Computed values

- thermal ALD of Ru on Ru(0001) from alternating pulses of ruthenocene (RuCp2) and N2O, doses: 10 Pa for 2 s then 100 Pa for 10 s, with 5 s purges: a mean-field microkinetic model on optB88-vdW//rev-vdW-DF2 (worse than guessing on published processes) (remark: this model missed its lab check; the model has no sink for the precursor's carbon, so any that stays limits growth; self-limited growth) net growth per cycle (GPC) of Ru at 400 °C 2.0 atoms/nm²